Computed values

## Pd5PtGa2 (I4/mmm, no. 139)
vdW-DF-C09 results
remark: doubtful: it includes the strain energy of another functional's geometry
E_f: -0.4 eV/atom

## Sn4P4I3Br (Cm)
DFT-PBEsol results
E_f: -0.1 eV/atom

## Pt4GeSi3 (Pm, no. 6)
PET-OMAD-S (machine-learned potential) results
E_f: -0.7 eV/atom

## B33 NiTi (Cmcm, no. 63)
DFT (LDA) results
E_f: -0.4 eV/atom
measured: NiTi (phase not stated): formation enthalpy -66.53 kJ/mol (298 K)

## Pt3AuAg (P-1, no. 2)
PET-OMat-S (machine-learned potential) results
E_f: 0.0 eV/atom

## MgSnGe2O4, 2D sheet
MACE-MPA-0 (machine-learned potential) results
E_f: -1.5 eV/atom

## SnGeO4 (I41md, no. 109)
DFT-PBE results
remark: doubtful: it includes the strain energy of another functional's geometry
E_f: -1.4 eV/atom

## AlB3N2P2 (Cm, no. 8)
PET-OMAD-S+D3(BJ) (machine-learned potential) results
E_f: -0.3 eV/atom

## vacancy-ordered double perovskite Cs2PtCl6
MACE-MPA-0 (machine-learned potential) results
E_f: -1.4 eV/atom

## InGa4Al3As8 (Pm)
PBEsol+D3(BJ) results
remark: doubtful: it includes the strain energy of another functional's geometry
E_f: -0.3 eV/atom

## RuNiGeSi (Pm)
DFT-PBE results
E_f: -0.4 eV/atom

## Mo3Se2S4, 2D sheet
r²SCAN+rVV10 results
remark: doubtful: it includes the strain energy of another functional's geometry
E_f: -0.9 eV/atom

## SnGe2Si3C6 (P-62m, no. 189)
DFT (LDA) results
E_f: 0.8 eV/atom

## SnGe3 (Fmm2, no. 42)
PW91 results
E_f: 0.1 eV/atom

## GeSiN2O (Cm)
DFT-r2SCAN results
remark: doubtful: it includes the strain energy of another functional's geometry
E_f: -1.3 eV/atom

## Sn2GeSi (C2/m)
PET-OMAD-S (machine-learned potential) results
E_f: 0.1 eV/atom